Simulation summary

the gas-phase oxidative addition Ru(acac)2(CO) + SiH4 → RuH(SiH3)(acac)2(CO), acac: acetylacetonate | ωB97X-D3(BJ) (remark: a species has a lower, rearranged form) | r(Si···H) in the product (cleaved bond): 3.59 Å | Mayer bond order of the broken Si-H bond in the product: 0.00 | product Ru-Si bond length (bond formed by the reaction): 2.41 Å | Mayer bond order of the new Ru-Si bond in the product: 0.79 | product Ru-H bond length (bond formed by the reaction): 1.60 Å | Mayer bond order of the new Ru-H bond in the product: 0.69
amorphous InGaZnO₄ with a low mass density of 5.53 g cm⁻³, O atom (bonded to 1 In, 1 Ga and 1 Zn; 2.68 Å from the defect) at an O vacancy holding one H (charge -1; as H on metal; the missing O was bonded to 1 In, 1 Ga and 2 Zn; nearest metals Ga at 1.9 Å, Zn at 2.0 Å, In at 2.2 Å, Zn at 2.7 Å and Ga at 3.5 Å) | r2SCAN meta-GGA (remark: such values missed their lab check; a learned potential made the glass; it may ionize in a larger cell; metals trap two of the electrons, and in HSE06 such forms are almost never as stable as charge +1) | ¹⁷O QCC (C_Q): 5.75 MHz | η_Q: 0.73
CH₃N(CH₃)CHO* → CH₃N(CH)CH₃* + O* on Cu(111) | RPBE//rev-vdW-DF2 (remark: not checked against measurements) | reaction energy for separately adsorbed reactants and products: 1.64 eV
gaseous PbOCl⁺, singlet, rearranged, cation of: chlorooxolead | ωB97X-D3(BJ) | Pb–O distance: 2.095 Å | Pb–Cl distance: 2.648 Å | θ_Cl-Pb-O: 40 °
gas-phase reaction e + CHF₂CN → CF₂CN + H⁺ + 2e, parent molecule: difluoroacetonitrile | ωB97M-V//ωB97X-D3(BJ) | minimum energy thermochemically required for the reaction at 0 K: 17.51 eV
bare (0001) face of ruthenium, HfCl4 adsorbed on a full inhibitor layer of benzotriazole (bound by benzotriazole → C6H5N3*; 1.9 per nm²), 1.57 nm² supercell | transition-state theory on optB88-vdW//r2SCAN+rVV10 (remark: not checked against measurements; with estimated vibrations) | Arrhenius activation energy for molecular desorption (250 °C): 2.24 eV | log10 of the first-order rate constant for molecular desorption in s⁻¹ at 150 °C: -9.1 | log10 of the first-order rate constant for molecular desorption in s⁻¹ at 250 °C: -4.0 | log10 of the first-order rate constant for molecular desorption in s⁻¹ at 350 °C: -0.5
amorphous In-Ga-Zn oxide (In:Ga:Zn = 1:1:2), 11 O atoms (those within 4 Å of the defect) at an O vacancy holding one H (charge -1; as H on metal; the missing O was bonded to 1 Ga and 2 Zn; nearest metals Ga at 1.8 Å, Zn at 2.0 Å, Zn at 2.6 Å, Zn at 3.2 Å and Zn at 3.7 Å) | r2SCAN meta-GGA (remark: not checked against measurements; a learned potential made the glass; it may ionize in a larger cell; metals trap two of the electrons, and in HSE06 such forms are almost never as stable as charge +1; includes a lasting rearrangement of the glass; without the cell's charged background, about 0.2 eV higher per unit of positive charge) | initial-state ⟨E_B(defect) − E_B(no defect)⟩ for the O 1s level of the same atoms: 0.18 eV
wurtzite AlN (P63mc), Y on Al's site next to a vacancy of Al, net spin 3 μB at charge 0 and 2 μB at charge -1 | HSE06 hybrid DFT (remark: the spin is unsure; such barriers missed their lab check, and real ones can be far lower) | hole capture barrier E_b (classical, CCD, initial charge state q = -1): 0.77 eV | hole capture barrier from Marcus theory (initial charge state -1): 0.66 eV
GaN, B_Ga–Mg_Ga pair, charge -1, C1 symmetry, local vibrational mode: the highest of 8 | r2SCAN meta-GGA | ν_harm: 804 cm-1 | mode wavenumber in the harmonic approximation (defect B as B-10 rather than B-11): 825 cm-1 | harmonic LVM frequency for ¹⁵N instead of ¹⁴N at one nitrogen located 1.59 Å from the defect boron: 801 cm-1
monoclinic ZrO₂ (P2₁/c), Tiᵢ diffusion, path: the lowest for long-range travel along one line, charge +2 | r2SCAN meta-GGA (remark: a change of spin could lower the barrier; a rival form or path lies close; not checked against measurements) | diffusion barrier at -1.5% volume change under isotropic (hydrostatic) strain: 2.845 eV | diffusion barrier at +1.5% volume change under isotropic (hydrostatic) strain: 2.415 eV | activation energy for migration under -2% biaxial strain in the (001) plane: 2.531 eV | activation energy for migration under +2% biaxial strain in the (001) plane: 2.503 eV | activation energy for migration with uniaxial stress along [100] giving -1% strain: 2.745 eV | activation energy for migration with uniaxial stress along [100] giving +1% strain: 2.521 eV
BH₃(ads) on TiN(111) with NH termination, one NH on every next nitrogen lattice site, undissociated, 1.08 molecules/nm² | vdW-DF2 (remark: not checked against measurements; an idealized termination; a bond of the surface opens) | E_ads (vs. ½ B₂H₆): 0.02 eV
PF₃⁺ + RuH₂(PF₃)₂ + 2e⁻ fragmentation channel of gas-phase RuH₂(PF₃)₃ under electron impact | B2GP-PLYP-D3(BJ)//ωB97X-D3(BJ) (remark: not checked against measurements) | minimum energy thermochemically required for the reaction at 0 K: 13.25 eV
aluminum-doped ZrO₂, antipolar orthorhombic phase (Pbca), 12.5% of cation sites doped, 3.12% of oxygen sites vacant as compensation, stress-free, Zr₂₈Al₄O₆₂ SQS supercell, one configuration | r2SCAN+rVV10 (remark: not checked against measurements) | calculated VBM–CBM gap (counting any defect levels): 4.0 eV
W at the symmetric Σ11 (113)[1-10] tilt GB in face-centered cubic Rh, taking the place of rhodium atoms, 2.78 solute atoms per square nanometre | r2SCAN + Landauer transport (remark: this method missed its lab check on pure metals' clean boundaries; the solute hardly binds there; the solute's site lies off the boundary plane; may not be converged) | change in specific resistance relative to the clean grain boundary: 0.118 fΩ m² | RA product: 0.312 fΩ m² | mean electron reflectivity: 42.4 % | G/A (Landauer): 1.359 ×10¹⁵ S/m²
free pair of neutral vanadium and arsenic atoms, lowest-lying state found, measured from the free-atom dissociation limit | scalar-relativistic ωB97M-V (remark: not checked against measurements) | interaction energy at a separation of 0.25 Å: 8146.3 eV | interaction energy at a separation of 0.3 Å: 5297.5 eV | interaction energy at a separation of 0.35 Å: 3649.9 eV | interaction energy at a separation of 0.4 Å: 2561.4 eV | interaction energy at a separation of 0.45 Å: 1777.3 eV | interaction energy at a separation of 0.5 Å: 1265.6 eV
Ta(NH)F₅_ad on N-term. ε-TaN(10-11) | optB88-vdW//rev-vdW-DF2 (remark: the same calculation in rev-vdW-DF2 missed its lab check; some starts fell apart, so it may be short-lived) | formation energy taking Ta(s), HF(g), NH₃(g) and H₂(g) as the reference states: -10.33 eV
bare Ru(0001) versus 4H-SiC(0001), with one H on each top Si atom, initial uptake of bis(ethylcyclopentadienyl)ruthenium after the inhibitor (dimethylamino)trimethylsilane (100 Pa; a full layer wherever it stays), partial pressure of the precursor: 10 Pa | transition-state theory on r2SCAN+rVV10 (no better than guessing on published processes) (remark: this method missed its lab check on sticking probabilities; first steps on ideal surfaces, not a film's selectivity; this approach missed its lab check on selectivity; uptake on H-terminated SiC is rough; uptake on Ru(0001) is rough) | log10 of the uptake rate on Ru(0001) over that on H-terminated SiC (150 °C): 33.3 | log10 of the uptake rate on Ru(0001) over that on H-terminated SiC (250 °C): 26.5 | log10 of the uptake rate on Ru(0001) over that on H-terminated SiC (350 °C): 22.0
gas-phase dissociative ionization e⁻ + Me2O → OCH3⁺ (rearranged) + CH3 + 2 e⁻, parent molecule: dimethyl ether | PBE0-D3(BJ)//ωB97X-D3(BJ) | minimum energy thermochemically required for the reaction at 0 K: 10.72 eV
(21-30)-oriented 180° domain wall in ZnSe with the wurtzite structure, IDB* model, kink interval 2½ cells, step mechanism: kink motion, biaxial strain (in the plane perpendicular to the polarization axis): -3% | r2SCAN+rVV10 (remark: this method missed its lab check) | dilation across the domain wall: 9 pm
wurtzite Al₀.₈₃Sc₀.₁₇N with 8.33% Ga on the cation sublattice, stress-free, one Al₃₆Sc₈Ga₄N₄₈ SQS, homogeneous ferroelectric reversal along the path through the layered-hexagonal nonpolar reference | r2SCAN meta-GGA (remark: the same calculation in r2SCAN+rVV10 missed its lab check; real films switch at far lower fields) | intrinsic switching field from the maximum slope of the energy path, forward: 24.4 MV/cm | intrinsic coercive field for backward switching, from the steepest slope of the energy path: 24.2 MV/cm
LuPd₂Si₂ (I4/mmm), structure optimized with r2SCAN | DFT (PBEsol) | (ρ₀λ)_a, constant mean free path: 14.2 ×10⁻¹⁶ Ω m² | c-axis ρ₀λ figure of merit in the constant-mean-free-path approximation: 7.46 ×10⁻¹⁶ Ω m² | resistivity × mean free path (constant MFP, based on direction-averaged conductivity): 10.9 ×10⁻¹⁶ Ω m²
TiCuGe (Pnma), r2SCAN structure, axes b < a < c | LAK | Sharvin conductance per unit area through the (001) plane: 0.322 ×10¹⁵ S/m² | Sharvin conductance per unit area through the (100) plane: 0.470 ×10¹⁵ S/m² | Sharvin conductance per unit area through the (010) plane: 0.343 ×10¹⁵ S/m² | Sharvin conductance per unit area through the (110) plane: 0.369 ×10¹⁵ S/m² | Sharvin conductance per unit area through the (101) plane: 0.437 ×10¹⁵ S/m² | Sharvin conductance per unit area through the (011) plane: 0.339 ×10¹⁵ S/m²
NiSi (Pnma), free-standing (010) slab, 1.17 nm thick,, thickness of 7 atomic planes | r2SCAN meta-GGA (remark: this method missed its lab check on elements' work functions) | workfunction ϕ: 4.82 eV
electron-induced heterolytic cleavage TaCl₄(NH₂) → TaCl₃(NH₂)⁺ + Cl⁻ in the gas phase | ωB97M-V//ωB97X-D3(BJ) (remark: not checked against measurements) | minimum energy thermochemically required for the reaction at 0 K: 7.05 eV
bare Mo(110), reaction [C5H7O2]* + Mo(C6H6)2 → [C5H7O2]Mo(C6H6)* + C6H6 at a full inhibitor layer of acetylacetone (enol) (bound by Hacac → C5H7O2* + ½ H2; 3.3 per nm²), 1.54 nm² cell, gas at 10 Pa | transition-state theory on rev-vdW-DF2//r2SCAN+rVV10 (remark: not checked against measurements; from a constrained structure, not a true saddle; the true top may be higher; with estimated vibrations) | Arrhenius activation energy for reaction from the adsorbed state (250 °C): 1.39 eV | log k (base 10, k in s⁻¹) for the surface reaction from the adsorbed state at 250 °C: -1.6
monoclinic HfO₂, Cuᵢ, spin-polarized, total moment 0 μB at charge state +3 and 1 μB at charge state +2 | r2SCAN + one-dimensional multiphonon theory with HSE06 coupling (remark: the host also self-traps holes; the repulsion is overstated; such values missed their lab check badly, and real capture can be far faster) | hole capture cross section by direct multiphonon emission at room temperature for the defect in charge state +2: 4e-21 cm²
gas-phase dissociation Nb(O)Me⁺ → NbMe + O⁺ | ωB97M-V//ωB97X-D3(BJ) (remark: not checked against measurements) | dissociation energy (T = 0 K): 14.03 eV
atomic Na incorporated interstitially in silicon-rich a-SiN:H ([H] = 13 at.%), charge state q = 0, lowest-energy site per supercell, averaged over supercells | DD-PBE0 on r2SCAN geometries (remark: not checked against measurements; the glass is a bond-switching model; charge or spin leaves the guest in some cells) | dissolution energy with respect to a free Na atom: -0.98 eV
Si0.5Ge0.5(100)-(2×1), with one H on each dimer atom, etch step (*Ge)2(*GeH)SiH + H2O(g) → (*Ge)2SiH(OH) + *GeH2 (H2O breaking the Si-Ge dimer bond), at a site where one Si atom starts bonded to H at 1.49, Ge at 2.38, Ge at 2.39, Ge at 2.44 Å, 1.22 nm² cell | transition-state theory on rev-vdW-DF2//r2SCAN+rVV10 (remark: r2SCAN+rVV10 missed its lab check on barriers; one random arrangement of the alloy) | log10 of the rate per vacant site in s⁻¹ for barrier crossing from the gas phase, 1 Torr and 25 °C: -13.1 | log10 of the rate per vacant site in s⁻¹ for barrier crossing from the gas phase, 1 Torr and 250 °C: -6.3 | log10 of the rate per vacant site in s⁻¹ for barrier crossing from the gas phase, 1 Torr and 600 °C: -2.6 | log10 of the first-order rate constant in s⁻¹ for reaction of the adsorbed reactant at 25 °C: -5.7
scission of the Si–O bond in the borosilicate glass model cluster SiF₃-OB(OH)₂ by aqueous HF₂⁻, etchant conc. 1 M, 3 added explicit waters, 2nd alternate to the lowest path located, associative type | PBE0-D3(BJ)/SMD//B3LYP-D4 (remark: this method missed its lab check; rough, as a constrained structure stands in for a saddle) | effective activation Gibbs energy at 25 °C (maximum rise above the lowest preceding minimum, reactants included): 26.6 kJ mol⁻¹
methylated amorphous SiO2 (a model of SiOCH), with 2.8 Si-CH3 and 1.4 OH per nm², reaction O-H* + SiH3Cl → O-SiH2Cl* + H2, 1.45 nm² cell | optB88-vdW//r2SCAN+rVV10 (remark: r2SCAN+rVV10 missed its lab check on barriers; one patch of a glass that a learned potential made; the slab may have a lower form) | activation energy from the adsorbed state: 1.62 eV | apparent barrier (transition state vs. separated reactants): 1.04 eV
Si(001)-2×1 surface without adsorbates, gain peak (mostly the antisymmetric Si-H stretch of SiH3 bonded to Si) in the infrared difference spectrum (after less before, reacting groups only, field normal to the surface, 20 cm-1 line width) of the step Si2H6(g) → Si2H5* + H* (at the two atoms of one dimer (bare Si and bare C)), cell area 2.4 nm² | r2SCAN+rVV10 (remark: the product may have lower forms) | ν̃_harm: 2214 cm-1